Q: What does PET-OMat-S (machine-learned potential) give for MoNbCN (P4/mmm, #123)?
A: The G$_{VRH}$ is 124.3 GPa, the isotropic Young's modulus in the Voigt–Reuss–Hill (VRH) scheme is 327.3 GPa, the elastic stiffness coefficient c$_{11}$ is 429.1 GPa, the elastic stiffness coefficient c$_{12}$ is 287.3 GPa, the elastic stiffness coefficient c$_{13}$ is 160.4 GPa and the elastic stiffness coefficient c$_{33}$ is 600.8 GPa.

Q: What does WC give for AgCu$_2$PS$_4$ (I$\bar{4}$2m, #121)?
A: The G$_{VRH}$ is 24.11 GPa, the isotropic Young's modulus in the Voigt–Reuss–Hill (VRH) scheme is 66.05 GPa, the elastic stiffness coefficient c$_{11}$ is 112.3 GPa, the elastic stiffness coefficient c$_{12}$ is 78.75 GPa and the elastic stiffness coefficient c$_{13}$ is 72.42 GPa.

Q: What does PBEsol give for Mg3BeN2O (P4/mmm)?
A: The G$_{VRH}$ is 72.15 GPa, the isotropic Young's modulus in the Voigt–Reuss–Hill (VRH) scheme is 182.8 GPa, the elastic stiffness coefficient c$_{11}$ is 284.5 GPa, the elastic stiffness coefficient c$_{12}$ is 26.43 GPa and the elastic stiffness coefficient c$_{13}$ is 59.65 GPa.

Q: What does WC give for MgHgSn$_2$As$_4$ (I$\bar{4}$, #82)?
A: The G$_{VRH}$ is 20.56 GPa, the isotropic Young's modulus in the Voigt–Reuss–Hill (VRH) scheme is 54.56 GPa, the elastic stiffness coefficient c$_{11}$ is 68.94 GPa, the elastic stiffness coefficient c$_{12}$ is 44.31 GPa, the elastic stiffness coefficient c$_{13}$ is 44.11 GPa and the elastic stiffness coefficient c$_{33}$ is 69.99 GPa.

Q: What does SevenNet-0 (machine-learned potential) give for MnPt$_4$Co$_5$ (P4/m, #83)?
A: The G$_{VRH}$ is 54.19 GPa, the isotropic Young's modulus in the Voigt–Reuss–Hill (VRH) scheme is 148.5 GPa, the elastic stiffness coefficient c$_{11}$ is 257.2 GPa, the elastic stiffness coefficient c$_{12}$ is 155.0 GPa, the elastic stiffness coefficient c$_{13}$ is 167.3 GPa and the elastic stiffness coefficient c$_{33}$ is 227.9 GPa.

Q: What does SevenNet-0 (machine-learned potential) give for Li$_4$NpO$_5$ (I4/m, #87)?
A: The G$_{VRH}$ is 46.09 GPa, the isotropic Young's modulus in the Voigt–Reuss–Hill (VRH) scheme is 116.5 GPa, the elastic stiffness coefficient c$_{11}$ is 126.0 GPa, the elastic stiffness coefficient c$_{12}$ is 52.63 GPa, the elastic stiffness coefficient c$_{13}$ is 51.05 GPa and the elastic stiffness coefficient c$_{33}$ is 189.5 GPa.

Q: What does EAM (force field) give for MoAg$_4$ (I4/mmm, #139)?
A: The G$_{VRH}$ is 31.97 GPa, the isotropic Young's modulus in the Voigt–Reuss–Hill (VRH) scheme is 87.37 GPa, the elastic stiffness coefficient c$_{11}$ is 180.3 GPa, the elastic stiffness coefficient c$_{12}$ is 65.64 GPa, the elastic stiffness coefficient c$_{13}$ is 93.30 GPa and the elastic stiffness coefficient c$_{33}$ is 123.6 GPa.

Task: estimate the rev-vdW-DF2 result for Ac2SiI2 (P-3m1) (on the lattice of Ac2SiBr2).
Answer: G$_{VRH}$ 19.58 GPa, isotropic Young's modulus in the Voigt–Reuss–Hill (VRH) scheme 52.22 GPa, elastic stiffness coefficient c$_{11}$ 75.03 GPa, elastic stiffness coefficient c$_{12}$ 40.06 GPa, elastic stiffness coefficient c$_{13}$ 45.63 GPa and elastic stiffness coefficient c$_{33}$ 59.67 GPa

Q: What does LDA give for Ca$_2$CdO$_3$ (Immm, #71)?
A: The G$_{VRH}$ is 71.71 GPa, the isotropic Young's modulus in the Voigt–Reuss–Hill (VRH) scheme is 182.3 GPa, the VRH Poisson's ratio is 0.271, the polycrystalline longitudinal sound velocity is 6.673 km s⁻¹ and the polycrystalline shear wave velocity is 3.740 km s⁻¹.

Q: What does PET-OMat-S (machine-learned potential) give for Ti$_3$Rh$_2$Cu$_2$Al (Pmm2, #25)?
A: The G$_{VRH}$ is 43.53 GPa, the isotropic Young's modulus in the Voigt–Reuss–Hill (VRH) scheme is 118.0 GPa, the VRH Poisson's ratio is 0.355, the polycrystalline longitudinal sound velocity is 5.228 km s⁻¹, the polycrystalline shear wave velocity is 2.478 km s⁻¹ and the elastic Debye temperature θ$_D$ is 338.5 K.

Q: What does PET-MAD-S 1.6 (machine-learned potential) give for YPdCd (P-62m)?
A: The G$_{VRH}$ is 24.17 GPa, the isotropic Young's modulus in the Voigt–Reuss–Hill (VRH) scheme is 65.70 GPa, the elastic stiffness coefficient c$_{11}$ is 108.7 GPa, the elastic stiffness coefficient c$_{12}$ is 65.35 GPa, the elastic stiffness coefficient c$_{13}$ is 68.13 GPa and the elastic stiffness coefficient c$_{33}$ is 84.18 GPa.

Task: estimate the PET-MAD-S 1.6+D3(BJ) (machine-learned potential) result for CsLuZnF$_6$ (P312, #149).
Answer: G$_{VRH}$ 10.53 GPa, isotropic Young's modulus in the Voigt–Reuss–Hill (VRH) scheme 28.57 GPa, elastic stiffness coefficient c$_{11}$ 60.67 GPa, elastic stiffness coefficient c$_{12}$ 39.61 GPa, elastic stiffness coefficient c$_{13}$ 23.01 GPa and elastic stiffness coefficient c$_{33}$ 33.24 GPa

Task: estimate the r2SCAN result for HgCd$_3$S$_3$Te (P3m1, #156).
Answer: G$_{VRH}$ 14.95 GPa, isotropic Young's modulus in the Voigt–Reuss–Hill (VRH) scheme 41.00 GPa, elastic stiffness coefficient c$_{11}$ 74.66 GPa, elastic stiffness coefficient c$_{12}$ 45.39 GPa, elastic stiffness coefficient c$_{13}$ 38.20 GPa and elastic stiffness coefficient c$_{33}$ 84.96 GPa

Task: estimate the PET-MAD-S 1.6 (machine-learned potential) result for RbLiPbF6 (P312).
Answer: G$_{VRH}$ 12.07 GPa, isotropic Young's modulus in the Voigt–Reuss–Hill (VRH) scheme 31.42 GPa, elastic stiffness coefficient c$_{11}$ 46.00 GPa, elastic stiffness coefficient c$_{12}$ 20.71 GPa, elastic stiffness coefficient c$_{13}$ 16.46 GPa and elastic stiffness coefficient c$_{33}$ 39.83 GPa

Q: What does EAM (force field) give for Mg$_2$PdAl (P6$_3$/mmc, #194)?
A: The G$_{VRH}$ is 17.94 GPa, the isotropic Young's modulus in the Voigt–Reuss–Hill (VRH) scheme is 49.05 GPa, the elastic stiffness coefficient c$_{11}$ is 100.9 GPa, the elastic stiffness coefficient c$_{12}$ is 72.61 GPa, the elastic stiffness coefficient c$_{13}$ is 39.42 GPa and the elastic stiffness coefficient c$_{33}$ is 71.98 GPa.

Task: estimate the MACE-MPA-0 (machine-learned potential) result for Ti$_6$Co$_5$Fe (Immm, #71).
Answer: G$_{VRH}$ 48.78 GPa, isotropic Young's modulus in the Voigt–Reuss–Hill (VRH) scheme 132.9 GPa, VRH Poisson's ratio 0.363, polycrystalline longitudinal sound velocity 5.825 km s⁻¹, polycrystalline shear wave velocity 2.704 km s⁻¹ and elastic Debye temperature θ$_D$ 383.4 K

Q: What does r2SCAN give for Au2InSn4 (R-3m)?
A: The G$_{VRH}$ is 12.50 GPa, the isotropic Young's modulus in the Voigt–Reuss–Hill (VRH) scheme is 35.19 GPa, the elastic stiffness coefficient c$_{11}$ is 80.28 GPa, the elastic stiffness coefficient c$_{12}$ is 55.09 GPa, the elastic stiffness coefficient c$_{13}$ is 57.31 GPa and the elastic stiffness coefficient c$_{33}$ is 74.30 GPa.

Q: What does PBEsol give for Cs$_2$NiTeO$_6$ (P$\bar{3}$m1, #164) (on the lattice of Cs2PdTeO6)?
A: The G$_{VRH}$ is 18.00 GPa, the isotropic Young's modulus in the Voigt–Reuss–Hill (VRH) scheme is 44.93 GPa, the elastic stiffness coefficient c$_{11}$ is 38.85 GPa, the elastic stiffness coefficient c$_{12}$ is 16.76 GPa and the elastic stiffness coefficient c$_{13}$ is 1.50 GPa.

Task: estimate the SevenNet-l3i5 (machine-learned potential) result for Sr$_2$AuO$_2$I (R$\bar{3}$m, #166).
Answer: G$_{VRH}$ 15.82 GPa, isotropic Young's modulus in the Voigt–Reuss–Hill (VRH) scheme 42.59 GPa, elastic stiffness coefficient c$_{11}$ 75.24 GPa, elastic stiffness coefficient c$_{12}$ 37.99 GPa, elastic stiffness coefficient c$_{13}$ 27.54 GPa and elastic stiffness coefficient c$_{33}$ 79.09 GPa

Task: estimate the PET-MAD-S 1.6 (machine-learned potential) result for Ta$_3$In$_2$Te$_6$ (R32, #155).
Answer: G$_{VRH}$ 17.71 GPa, isotropic Young's modulus in the Voigt–Reuss–Hill (VRH) scheme 45.88 GPa, elastic stiffness coefficient c$_{11}$ 76.21 GPa, elastic stiffness coefficient c$_{12}$ 28.04 GPa, elastic stiffness coefficient c$_{13}$ 19.71 GPa and elastic stiffness coefficient c$_{33}$ 55.49 GPa

Task: estimate the MACE-MPA-0 (machine-learned potential) result for AgYS$_2$O$_8$ (C2/m, #12) (remark: doubtful: it relaxed to a cell whose proportions differ from the given one's by over 8%).
Answer: G$_{VRH}$ 13.21 GPa, isotropic Young's modulus in the Voigt–Reuss–Hill (VRH) scheme 33.51 GPa, VRH Poisson's ratio 0.268, polycrystalline longitudinal sound velocity 3.635 km s⁻¹, polycrystalline shear wave velocity 2.046 km s⁻¹ and elastic Debye temperature θ$_D$ 263.3 K

Task: estimate the PET-OMat-S (machine-learned potential) result for Mn$_3$Al$_2$Sn (Cmmm, #65).
Answer: G$_{VRH}$ 67.99 GPa, isotropic Young's modulus in the Voigt–Reuss–Hill (VRH) scheme 168.0 GPa, VRH Poisson's ratio 0.236, polycrystalline longitudinal sound velocity 5.517 km s⁻¹, polycrystalline shear wave velocity 3.244 km s⁻¹ and elastic Debye temperature θ$_D$ 439.4 K

Q: What does PET-MAD-S 1.6+D3(BJ) (machine-learned potential) give for ScB$_4$P$_5$ (I$\bar{4}$, #82)?
A: The G$_{VRH}$ is 46.36 GPa, the isotropic Young's modulus in the Voigt–Reuss–Hill (VRH) scheme is 123.4 GPa, the elastic stiffness coefficient c$_{11}$ is 153.7 GPa, the elastic stiffness coefficient c$_{12}$ is 99.61 GPa, the elastic stiffness coefficient c$_{13}$ is 94.42 GPa and the elastic stiffness coefficient c$_{33}$ is 225.4 GPa.

Task: estimate the SevenNet-l3i5 (machine-learned potential) result for Ni5TlP (P4/mmm).
Answer: G$_{VRH}$ 46.38 GPa, isotropic Young's modulus in the Voigt–Reuss–Hill (VRH) scheme 125.7 GPa, elastic stiffness coefficient c$_{11}$ 222.2 GPa, elastic stiffness coefficient c$_{12}$ 141.1 GPa, elastic stiffness coefficient c$_{13}$ 103.3 GPa and elastic stiffness coefficient c$_{33}$ 182.6 GPa